## gas-phase dissociation AlCl(OMe)⁺ → AlCl + OCH3⁺ (rearranged)
ωB97M-V//ωB97X-D3(BJ) results
remark: not checked against measurements
dissociation energy at 0 K: 2.54 eV